Simulation summary

Compound & Space group & Theory & Remark & Onset of direct absorption at 1 per μm [eV] & Calculated onset above band gap [eV] & Onset of direct absorption at 10 per μm [eV] & Direct absorption at 589 nm [per μm] & Efficiency of an ideal solar cell 0.5 μm thick by direct absorption [%] \\
\hline
orthorhombic Li2FeCl4 & Imma & r2SCAN+U shifted to the HSE06 gap & - & 4.10 & 0.12 & 5.51 & 0.00 & 0.0 \\
rhombohedral Tl2PbMo2O8 & R-3m & r2SCAN shifted to the HSE06 gap & - & 4.36 & 0.03 & 4.42 & 0.00 & 0.0 \\
CdCo2Br6 & C2/m & r2SCAN+U+rVV10 shifted to the HSE06 gap & - & 3.92 & 0.19 & 4.07 & 0.00 & 0.1 \\
BaTm2CoO5 & Pnma & r2SCAN+U shifted to the HSE06 gap & 4f levels left out & 4.03 & 0.13 & 5.30 & 0.00 & 0.0 \\